Crystal  Space group  System  Method  Calculated bandgap energy [eV]
C1 Cu1 V2  P63/mmc, hexagonal  -  r2SCAN meta-GGA  0.00
Hg9 Mg7 O16  C2/m, monoclinic  no spin  B3LYP  3.02